Computed values

Formula	Symmetry	Theory	Result
C7H9AgF4O4S2	P-1	r²SCAN+rVV10	elastic modulus c24 0.1 GPa; elastic modulus c25 -3.5 GPa; elastic modulus c26 0.8 GPa; elastic modulus c34 0.4 GPa; elastic modulus c35 0.8 GPa; elastic modulus c36 0.4 GPa
CaPt2Bi2	P2_1/m, monoclinic	r²SCAN+rVV10	imaginary part of the interband dielectric function at 0.5 eV 54; imaginary part of the interband dielectric function at 0.75 eV 42; imaginary part of the interband dielectric function at 1 eV 32; imaginary part of the interband dielectric function at 1.25 eV 28; imaginary part of the interband dielectric function at 1.5 eV 21; imaginary part of the interband dielectric function at 2 eV 15
Sc3CuAl3Sn2	P-62m	r2SCAN	shear modulus of elasticity 50.6 GPa; Young modulus 127 GPa; transverse contraction ratio 0.26; crystal density 4.93 g cm⁻³; K 86.5 GPa; Ranganathan–Ostoja-Starzewski anisotropy index 0.20
Ba2AgIn3Ge4	P-4m2	r2SCAN	free-carrier plasma frequency 4.08 eV; root-mean-square Fermi velocity 6.86 ×10⁵ m/s; electrical resistivity times electron MFP 25.8 ×10⁻¹⁶ Ω m²; smallest intraband plasma frequency 1.35 eV; maximum Drude plasma frequency 4.90 eV; best-axis ρλ 18.7 ×10⁻¹⁶ Ω m²
Al3Te3I	Pnma, orthorhombic	r²SCAN+rVV10 shifted to the HSE06 gap	calculated absorption threshold measured from the band-gap energy 0.11 eV; direct optical absorption onset E_onset at 10 μm⁻¹ 3.37 eV; linear absorption coefficient (direct transitions, 589 nm) 0.00 per μm; ideal solar cell efficiency for a 0.5 μm thick absorber with direct absorption only 9.1 %
Sr2Ca6RhAg	Fm-3m, cubic	r2SCAN	unscreened Drude plasma energy 3.21 eV; energy of the lowest plasmon mode 4.48 eV; width of the transparent window on the high-energy side of the plasmon 0.00 eV; −ε1/ε2 at 633 nm 0.80; solar energy absorption of an opaque layer 37 %; T_lum (film thickness 10 nm) 51 %
CrFe2B4	Immm, orthorhombic	r2SCAN	imaginary part of the interband dielectric function at 3 eV 14; imaginary part of the interband dielectric function at 5 eV 11
TiVMn2As4	P2/m, monoclinic	r2SCAN	DOS at EF 0.47 per eV per atom
TlCoFeF6	P-1	r²SCAN+U	E_hull 18 meV per atom; crystal density 5.04 g cm⁻³; formation energy per atom including spin-orbit coupling -2.380 eV/atom
W13Mn3	Amm2, orthorhombic	r²SCAN with spin–orbit coupling	MCA constant 7.06 MJ/m³; anisotropy energy E_ani 3.6 meV per magnetic atom; magnetocrystalline anisotropy field μ₀H_A 60 T; magnetic hardness parameter κ 10.16; upper limit of the energy product 17 kJ/m³; spin magnetization 0.29 T
BaRhAg2In4	R-3m, rhombohedral	r2SCAN	R(450 nm) 46 %; R(550 nm) 47 %; R(633 nm) 55 %; R(650 nm) 57 %
Sc3Ir2Au	P4/mmm, tetragonal	r2SCAN	colour parameter L* 74; CIELAB a* 6; b* value 17; chroma C* 18